First-principles data

According to LDA on r2SCAN+rVV10 geometries, a substrate-free Hf₀.₅Zr₀.₅O₂ film with a thickness of 8 cation layers, cut parallel to the (101) plane of the polar Pca21 crystal (c-axis polarization, alternating hafnium and zirconium planes, uncovered surfaces) (remark: not checked against measurements) has a parent bulk phase energy with the monoclinic (P21/c) bulk set to zero of 43.3 meV per cation and a vacuum level on the side the polarization points toward minus that on the opposite side of -1.95 eV.

At the LDA on r2SCAN+rVV10 geometries level, a free-standing (110) film of 3 cation layers cut from cubic (fluorite, Fm-3m) CeO2 (bare) (remark: not checked against measurements) shows a surface energy γ (mean of both faces) of 1.42 J m-2, an energy relative to the bulk cubic (fluorite, Fm-3m) phase of 1231.6 meV per cation and a size of the vacuum-level shift from one face to the other of 0.00 eV.

According to BEEF-vdW on rev-vdW-DF2 geometries, an ordered monolayer of the phosphonic acid C8H19O3P (R-PO(OH)2 → RPO3* + H2, R = octyl) on (0001) face of bare cobalt (Γ = 4.76 molecules nm⁻², 1/cell) (remark: not checked against measurements; uncertain by about 0.2 μB) has a change in the ferromagnetic slab's spin magnetic moment on monolayer formation of 0.6 μB per molecule.

At the transition-state theory on r2SCAN+rVV10 level, the reaction O-[C3H9Si]* + Zr(NMe2)4 → O-Zr(NMe2)3* + [C3H9Si]NMe2 (Zr(NMe2)4 = tetrakis(dimethylamido)zirconium) at a full inhibitor layer of (dimethylamino)trimethylsilane (bound by SiMe3(NMe2) + H* → SiC3H9* + C2H7N; 2.8 per nm²), less one molecule per cell, on amorphous SiO₂ surface bearing 4.1 OH groups per nm² (1.45 nm² supercell, gas pressure 10 Pa) (remark: not checked against measurements; one patch of a glass that a learned potential made; the slab has a lower form; with estimated vibrations) shows a log10 of the first-order pre-exponential factor for reaction of the adsorbed species in s⁻¹ at 250 °C of 9.9 and a log10 of the rate constant from the adsorbed state in s⁻¹ at 250 °C of -11.4.

According to r2SCAN, V_Ge near the interface of a pseudomorphic Si₀.₅Ge₀.₅ epilayer on Si(001) (7.8 angstroms inside the Si₀.₅Ge₀.₅ from interface 1, at a site with 2 Ge and 2 Si bonds) (remark: one site in one model; a nearby site is lower; a lower state of another sort isn't counted; the same calculation in HSE06 missed its lab check) has an energy of the 0/-1 transition level relative to the valence-band edge of Si₀.₅Ge₀.₅ of 0.13 eV and an energy of the -1/-2 transition level relative to the valence-band edge of Si₀.₅Ge₀.₅ of 0.26 eV.

At the rev-vdW-DF2 level, CH₂C adsorbed on I-precovered Ir(111) with 3.9 I atoms per nm² (1.03 nm² surface supercell) shows a shortest C–Ir bond length between adsorbate and surface of 1.97 Å, a d_C–C of the adsorbed species of 1.42 Å and an intramolecular C–H bond length of the adsorbed species of 1.09 Å.

According to transition-state theory on optB88-vdW//r2SCAN+rVV10, tricarbonyl(trimethylenemethane)ruthenium adsorbed on a full inhibitor layer of (dimethylamino)trimethylsilane (bound by SiMe3(NMe2) → SiC5H14N* + ½ H2; 0.9 per nm²) on bare Pnma-NiSi(010) (b < a, c) (1.13 nm² supercell, gas pressure 10 Pa) (remark: not checked against measurements; the slab has a lower form; with estimated vibrations) has a log10 θ_eq of the intact molecule at 250 °C, neglecting reactions of -7.1.

According to rev-vdW-DF2//r2SCAN+rVV10, bis(diethylamino)silane adsorbed on a full inhibitor layer of (dimethylamino)trimethylsilane (bound by SiMe3(NMe2) → SiC5H14N* + ½ H2; 2.0 per nm²) on bare W(110) (1.48 nm² cell) (remark: not checked against measurements; it binds more strongly between the inhibitors) has a non-dissociative adsorption energy (negative if bound) of -0.57 eV.

At the LDA level, Hf₀.₅Zr₀.₅O₂ (Pca2₁) doped with Ti at 18.8% of the cation sublattice (stress-free, one SQS (Hf₁₃Zr₁₃Ti₆O₆₄), homogeneous switching, polar layers become spacers and spacers become polar) (remark: the same calculation in r2SCAN+rVV10 missed its lab check; real films switch at far lower fields) shows a forward intrinsic coercive field (maximum-slope estimate from the switching path) of 11.7 MV/cm and an intrinsic E_c from the steepest slope of the path (backward) of 14.9 MV/cm.

According to ωB97X-D3(BJ), the gas-phase reaction Hf(MeCp)2(CH3)2 + cyclo[CH2SiH2CH2SiH2] → Hf(CH2SiH2CH2SiH2CH3)(MeCp)2(CH3) (second reactant: a molecular model of a carbosilane ring of two Si; surface modeled: a low-k organosilicate) has a Hirshfeld atomic charge q(Hf) in the product of 0.53 e and a Hirshfeld partial charge on Si at the reaction center of the product of 0.33 e.

According to r2SCAN on HSE06 geometries, Al on Si's site in Si2N2O in Cmc21 (charge +1, spin 1, about C1 symmetry, nucleus: N with 2 Si at 1.69 to 1.71 Å and 1 Al at 1.79 Å, 2.9 Å from the atom with the most spin) has a ¹⁴N nuclear quadrupole coupling constant of -1.00 MHz and a spin-up minus spin-down electron count in the atom's Voronoi cell of 0.095 electrons.

According to HSE06 on r2SCAN geometries, an In atom (bonded to 4 O; 3.11 Å from the defect) at an O vacancy (charge +2; the missing O was bonded to 3 In; nearest metals In at 2.3 Å, In at 2.3 Å, In at 2.5 Å, In at 3.1 Å and In at 3.2 Å) in a-In–Ga–Zn–O with cation ratio In:Ga:Zn = 10:1:1 (remark: such values missed their lab check, which had only other elements; a learned potential made the glass) has a QCC C_Q for In-115 of 181 MHz.